As<sub>2</sub>Se<sub>3</sub> (C2/m), Gd<sub>As</sub> defect, Wyckoff position 4i, 6-fold coordinated by Se, average bond length 2.68 Å
functional: DD-RSH-CAM
remark: this charge state isn't settled
nearest-neighbour Gd–Se distance, charge state 0: 2.83 Å
displacement of Gd from the lattice site in charge state 0: 0.21 Å
nearest-neighbour Gd–Se distance, charge state -2: 2.82 Å
displacement of Gd from the lattice site in charge state -2: 0.22 Å

Cu (Fm-3m), niobium atoms randomly occupying copper lattice sites, 2.9 defects per 100 lattice sites
functional: DFT-PBEsol
density of states at the Fermi level: 0.35 states/(eV atom)

HfSiO4 (I41/amd), Si on Hf's site next to Si on Hf's site, charge +2, spin 1, about C1 symmetry, nucleus: Si with 4 O at 1.60 to 1.68 Å, part of the defect, 3.99 Å from the atom with the most spin
functional: DFT-HSE06
remark: the isotropic part lacks core polarization
²⁹Si principal hyperfine coupling constant (smallest in magnitude): 0.23 MHz
middle principal silicon-29 HFC value by magnitude: -0.24 MHz
largest-magnitude principal value of the ²⁹Si hyperfine tensor: 0.34 MHz

H interstitial in amorphous In-Sn-O (In:Sn = 5:1), +1 charge state, OH with O bonded to In×3 (2.20/2.21/2.31 Å), d(H···O) = 2.47 Å to the next O
functional: DFT-r2SCAN
remark: a learned potential made the glass; this method's wavenumbers just missed their lab check
O-H stretching mode frequency (harmonic): 3671 1/cm
O–H bond distance: 0.971 Å
net Bader charge of H: 0.59 e

Pt2Si (I4/mmm), free-standing 1.83 nm thick (112) film, 9 atomic layers, 300 K, current along [11-1]
functional: PBEsol on rescaled r2SCAN geometries
remark: not checked against measurements
ballistic Landauer conductance per unit width at μ − E<sub>F</sub> = -0.2 eV: 11.9 G₀/nm
ballistic Landauer conductance per unit width at μ − E<sub>F</sub> = -0.1 eV: 12.4 G₀/nm
ballistic Landauer conductance per unit width at μ − E<sub>F</sub> = +0.1 eV: 13.2 G₀/nm
ballistic Landauer conductance per unit width at μ − E<sub>F</sub> = +0.2 eV: 13.4 G₀/nm

surface-hydroxylated m-ZrO<sub>2</sub>(-111) (4.5 OH_br/nm²), C atom (in C9H17N2O3Zr; bonded to 2 H, N and O) of the adsorbed product of the step O-Zr(C5H5)(NMe2)2* + O3 → O-Zr(C5H5)(NMe2)(NMeCH2-OOOH)* (earlier: ZrCp(NMe2)3 binds at O-H and loses NMe2 as HNMe2), θ = 0.75 nm⁻²
functional: r2SCAN+rVV10
remark: the product may have lower forms
shortest C–H bond length: 1.09 Å
longest C-H bond distance: 1.10 Å
C–N bond length: 1.43 Å
C–O bond length: 1.48 Å
height z (z = 0 at the top heavy atom of the adsorbate-free surface): 1.1 Å

elementary step CH<sub>3</sub>OH* → CH<sub>3</sub>* + OH* over Ru(0001) at a (Cp) precoverage of 1.9 per nm², surface cell area 1.59 nm²
functional: rev-vdW-DF2
remark: this method missed its lab check on clean surfaces' barriers
E<sub>TS</sub> − E<sub>IS</sub>, with the adsorbed reactant as initial state: 1.62 eV
reverse activation barrier from the separately adsorbed products: 2.52 eV
E<sub>a</sub>,app (from the gas-phase reactant): 1.03 eV

gaseous Si(O)H(OH), name: hydrido(hydroxo)oxosilicon
functional: binary-encounter-Bethe (BEB) theory on G0W0 levels//ωB97X-D3(BJ)
remark: this method missed its lab check
σ<sub>max</sub> (total electron-impact ionization): 6.78 Å²

c-BN, copper incorporated on the boron sublattice, charge -1, 1 unpaired electron
functional: DFT-r2SCAN
remark: rough, as its electronic state depends on the k-points; the force constants are rough
on-site force constant of Cu along the softest direction: 18.7 eV/Å²
intermediate principal on-site spring constant k<sub>mid</sub> of copper: 30.8 eV/Å²
on-site spring constant k<sub>max</sub> of copper in the direction of greatest stiffness: 30.9 eV/Å²

TiO<sub>2</sub>(001) (anatase, hydroxylated, terminal OH at 4.7 nm⁻²), surface O atom (bonded to 2 H and Ti; donating an H bond to O; 0.4 Å above the adsorbate-free surface's top heavy atom) beside reacted MeSO3H (split into CH3O3S (on Ti) and H (on O)), θ = 0.78 nm⁻²
functional: HSE06 ΔSCF on r2SCAN+rVV10 geometries
remark: its lab check passed, but had no case like this; the real surface's full reconstruction is left out; other products may be lower
BE(O 1s) relative to E<sub>vac</sub> of the surface prior to adsorption (single-line experimental calibration): 539.36 eV
ΔBE(O 1s) vs. the substrate peak: 3.61 eV

Ru<sub>2</sub>Al<sub>3</sub> (I4/mmm), He<sub>i</sub> migration, along the easiest direction in the (001) plane, He gas at 1 bar, solution kept dilute, compounds not allowed to form
functional: r2SCAN+rVV10 + harmonic transition-state theory on rescaled r2SCAN geometries and vibrations
remark: not checked against measurements; reaching this path from the most stable site may cost more
log₁₀ of the permeability Φ (atoms m⁻¹ s⁻¹) at 100 °C: -48.7
log₁₀ of the permeability Φ (atoms m⁻¹ s⁻¹) at 400 °C: -19.8
log₁₀ of the permeability Φ (atoms m⁻¹ s⁻¹) at 800 °C: -6.4

amorphous phase of In-Ga-Zn-O with 2:3:1 cation stoichiometry, Zn atom (bonded to 5 O; to 4 O without the defect; 2.34 Å from the defect) at interstitial H (charge -1; as a hydroxyl; nearest metals Zn at 2.3 Å, Zn at 2.4 Å, In at 2.6 Å, Ga at 2.6 Å and Ga at 2.7 Å)
functional: HSE06 on r2SCAN geometries
remark: such values missed their lab check; a learned potential made the glass; metals trap two of the electrons, and in HSE06 such forms are almost never as stable as charge +1; includes a lasting rearrangement of the glass
C_Q(⁶⁷Zn): -9.1 MHz

amorphous phase of In-Ga-Zn-O with 2:1:2 cation stoichiometry, Ga atom (bonded to 4 O; 2.93 Å from the defect) at an O vacancy holding two H (charge +2; as one H on metal and a hydroxyl; the missing O was bonded to 1 In, 1 Ga and 1 Zn; nearest metals Ga at 1.7 Å, In at 2.3 Å, Zn at 2.4 Å, In at 3.3 Å and Zn at 3.4 Å)
functional: HSE06 on r2SCAN geometries
remark: such values missed their lab check; a learned potential made the glass; the sign means little, as η is near 1
⁷¹Ga C_Q: 12.7 MHz

HF attack on a TaO(OH)<sub>2</sub>-OTaO(OH)<sub>2</sub> cluster representing Ta<sub>2</sub>O<sub>5</sub> with Ta–O bond rupture in aqueous medium, 3 additional explicit waters, etchant concentration 1 mol/L, via initial coordination of the entering group to the metal
functional: B3LYP-D4/C-PCM
remark: this method missed its lab check; the metal has fewer neighbors than in many solids, so may react far more easily than its film; the metal may hold too few waters; ωB97M-V's barriers on metals are below measured ones; forms with a further bridge, which can be much lower, were left out
G(top) − G(bottom) at 25 °C for the two points that set the ωB97M-V barrier: 74.4 kJ mol⁻¹

aqueous scission of the yttrium–oxygen bond in YCl<sub>2</sub>(H<sub>2</sub>O)-OY(OH)<sub>2</sub>(H<sub>2</sub>O) (a molecular model for Y<sub>2</sub>O<sub>3</sub>) by HF in the presence of H<sub>3</sub>O⁺, pathway with the new ligand coordinating to the metal first, 3 additional explicit waters, preformed etchant complex at 1 mol/L
functional: B3LYP-D4/C-PCM
remark: this method missed its lab check; the metal has fewer neighbors than in many solids, so may react far more easily than its film; the metal may hold too few waters; ωB97M-V's barriers on metals are below measured ones; forms with a further bridge, which can be much lower, were left out
G(top) − G(bottom) at 25 °C for the two points that set the ωB97M-V barrier: 37.8 kJ mol⁻¹

*Al(C<sub>2</sub>H<sub>5</sub>)<sub>3</sub> decomposition to *Al(C<sub>2</sub>H<sub>5</sub>)<sub>2</sub> + *C<sub>2</sub>H<sub>5</sub> over the Al-terminated (100) facet of RuAl already covered by 5.6 Cl adatoms per nm², surface cell area 1.07 nm²
functional: rev-vdW-DF2
remark: this method missed its lab check on clean surfaces' barriers; the search may have missed a lower arrangement of the layer; any barrier to entering the layer is left out
E<sub>a</sub>,app (from the gas-phase reactant): -1.46 eV

gas-phase abstraction by OH from Cu(dmap)2, giving Cu(CH<sub>3</sub>N(CH<sub>3</sub>)CHCH(CH<sub>3</sub>)O)(dmap) and H<sub>2</sub>O, dmap: 1-dimethylamino-2-propoxide
functional: ωB97X-D3(BJ)
Hirshfeld charge of Cu in the first product: 0.47 e
length of the newly formed O–H bond in the second product: 0.96 Å
Mayer bond order (MBO) of the newly formed O–H bond in the second product: 1.00
net charge on O in the second product from Hirshfeld population analysis: -0.33 e

PtAl2 (Fm-3m), Re migration by the vacancy mechanism, on Al's site, paired with a vacancy of Al
functional: PBEsol on r2SCAN geometries
remark: not checked against measurements; a structure wasn't relaxed in its final electronic state; activation energies built on it missed their lab check
E<sub>m</sub> (3D): 2.10 eV
E<sub>saddle</sub>,max (solute hops) − E<sub>min</sub> (solute–vacancy pair): 2.15 eV

amorphous indium gallium oxide with an atomic In:Ga ratio of 2:1, In atom (bonded to 5 O at 2.09 to 2.17 Å), quenched, defect-free, sample ID 5
functional: DFT-r2SCAN
remark: such values missed their lab check, which had only other elements; a learned potential made the glass
¹¹⁵In nuclear quadrupole coupling constant (C_Q): -149 MHz
asymmetry η<sub>Q</sub> of the quadrupole coupling tensor: 0.76

amorphous In-Zn oxide (In:Zn = 1:5), O atom (bonded to 1 In and 3 Zn; 3.72 Å from the defect) at interstitial H (charge +1; as a hydroxyl; nearest metals Zn at 2.4 Å, Zn at 2.4 Å, Zn at 2.5 Å, Zn at 2.8 Å and Zn at 2.8 Å)
functional: DFT-r2SCAN
remark: such values missed their lab check; a learned potential made the glass
¹⁷O C_Q: -1.74 MHz
asymmetry η<sub>Q</sub> of the quadrupole coupling tensor: 0.67

amorphous indium gallium oxide with an atomic In:Ga ratio of 1:2, O atom (neighbours Ga at 1.86 Å (which has 4 O), In at 2.09 Å (5 O), In at 2.18 Å (4 O); 2.62 Å from the defect) at an O vacancy holding one H (charge -1; as H on metal; the missing O was bonded to 2 In and 1 Ga; nearest metals In at 1.6 Å, Ga at 1.8 Å, In at 2.5 Å, Ga at 3.1 Å and Ga at 3.3 Å)
functional: r2SCAN ΔSCF
remark: not checked against measurements; a learned potential made the glass; metals trap two of the electrons, and in HSE06 such forms are almost never as stable as charge +1; without the cell's charged background, about 0.2 eV higher per unit of positive charge
O 1s BE shift vs. mean O BE of the defect-free film: -0.79 eV

reaction of Mo(CH<sub>3</sub>O)Cl<sub>4</sub> with CH<sub>3</sub>OH to form Mo(CH<sub>3</sub>O)<sub>2</sub>Cl<sub>3</sub> and HCl in the gas phase
functional: transition-state theory with Eckart tunneling on PW6B95-D3(BJ)//ωB97X-D3(BJ)
remark: the same calculation in ωB97M-V missed its lab check on rates; overstated, as the saddle lies below the reactants
log₁₀[k<sub>∞</sub>(100 °C)/(cm³ molec⁻¹ s⁻¹)]: -14.3
log₁₀[k<sub>∞</sub>(200 °C)/(cm³ molec⁻¹ s⁻¹)]: -14.5
log₁₀[k<sub>∞</sub>(300 °C)/(cm³ molec⁻¹ s⁻¹)]: -14.5
log₁₀[k<sub>∞</sub>(400 °C)/(cm³ molec⁻¹ s⁻¹)]: -14.5

HfZrO<sub>4</sub> (Pc), Sr<sub>Hf</sub> defect, polar orthorhombic phase, Hf and Zr in alternate (001) planes, charge -1, spin 1/2, about C1 symmetry, nucleus: Zr with 7 O at 2.03 to 2.29 Å, 4.01 Å from the atom with the most spin
functional: r2SCAN on HSE06 geometries
remark: this charge is never the stable one; the isotropic part lacks core polarization; in a test radical the isotropic part was over 25% off the all-electron value
⁹¹Zr anisotropic hyperfine coupling constant b (A∥ = a + 2b): -5.61 MHz

a Si vacancy near the interface of SiO2 on 4H-SiC(1-100), 5.6 Å into the 4H-SiC from interface 2, at a site bonded to 4 C
functional: HISS
remark: one site in one model; the defect moves or rebonds away from this site; the same calculation in HSE06 missed its lab check
Hubbard U of the defect level, U_eff, with q = +1 as the middle charge state: 0.96 eV
Hubbard U of the defect level, U_eff, with q = 0 as the middle charge state: -0.43 eV
Hubbard U of the defect level, U_eff, with q = -1 as the middle charge state: 0.93 eV